{"compound": "Ba1 Na2 S4 Si1", "space_group": "I-42m, tetragonal", "method": "mBEEF", "electron band mass [m₀]": 0.51}
{"compound": "β-AuSe", "system": "+1.5% [001] uniaxial strain", "lab value": "unstrained AuSe (β, C2/m): band gap 0.7 eV (bulk)", "method": "rVV10", "calculated Eg [eV]": 0.00}
{"compound": "Cd1 Pb2 S1 Se1 Te1", "space_group": "Cm, monoclinic", "method": "GGA-PBEsol", "remark": "doubtful: the gap is so narrow that the bands may be inverted", "harmonic average of the effective mass of holes over crystal directions [m₀]": 0.387}
{"compound": "Ag1 Pt1 W6", "space_group": "Pm-3, cubic", "system": "cell parameters taken from Nb6PtAg", "method": "HSE12s+SOC", "DOS within ~0.2 eV of EF [states/eV per atom]": 0.814}
{"compound": "Br2 Nb1 Se2", "space_group": "C2/m, monoclinic", "system": "cell parameters taken from NbSe2I2", "method": "r2SCAN+D3(BJ)", "remark": "without LO-TO splitting", "top zone-centre optical mode [cm-1]": 342}
{"compound": "Lu2 P2 Pd1 Pt1", "space_group": "Cm, monoclinic", "method": "r²SCAN", "DOS within ~0.4 eV of EF [states/eV per atom]": 0.340, "ω_max(Γ) of the simulation cell [cm-1]": 380.8, "alloy formation enthalpy from the P-6m2 parent compounds LuPtP and LuPdP [meV atom⁻¹]": 0.251}
{"compound": "Hg2AsI2", "space_group": "P-1", "system": "at 4 GPa", "method": "M05", "calculated direct band gap [eV]": 2.888}
{"compound": "Mo1 Nb1 W4", "space_group": "C2/m, monoclinic", "system": "-1.5% [010] uniaxial strain", "method": "WC", "DOS within ~0.2 eV of EF [states/eV per atom]": 0.410, "elastic strain energy [meV atom⁻¹]": 3.819, "uniaxial stress σ (positive in tension) [GPa]": -4.941}